DFT results

Q: What does HISS give for C on O's site near the interface of amorphous Al2O3 on amorphous InGaZnO4 (1.2 Å into the amorphous InGaZnO4 from interface 1) (remark: one site in one model; a metastable level in HSE06; the glass itself may hold the carrier; includes a wider rearrangement of the stack; the same calculation in HSE06 missed its lab check)?
A: The (+3/+2) charge transition level above the a-InGaZnO4 VBM is 3.36 eV, the (+2/+1) charge transition level above the a-InGaZnO4 VBM is 3.03 eV and the (+1/0) charge transition level above the a-InGaZnO4 VBM is 3.43 eV.

Task: estimate the DFT-r2SCAN result for a free-standing 0.67 nm thick (110) film of Rh in Fm-3m (5 atomic layers, with 9.8 O atoms/nm² adsorbed in an ordered layer on the top face) (remark: magnetic here, unlike the bulk, perhaps spuriously; functionals differ widely on its moments).
Answer: max. site magnetic moment 0.28 μB, lowest site magnetic moment (largest moment taken as positive) 0.02 μB and sum of local magnetic moments per 6-atom cell 1.00 μB

Task: estimate the HSE06 on r2SCAN+rVV10 geometries result for a 3-layer stack of WSi2N4 in AbBcBbA BaAcAaB AbBcBbA stacking (sites lettered from the bottom, anions in capitals) (remark: not checked against measurements).
Answer: fraction of the CBM probability density in layer 2 from the bottom 78 % and fraction of the CBM probability density in layer 3 from the bottom 11 %

Task: estimate the rev-vdW-DF2//r2SCAN+rVV10 result for the reaction GeH2(g) → GeH2* (addition to dangling bonds; the Ge atom bridges the two sites) at the two atoms of one dimer (bare Ge and bare Ge) on clean Ge(001)-2×1 (2.56 nm² cell) (remark: not checked against measurements).
Answer: energy of the product relative to the separated reactants -2.04 eV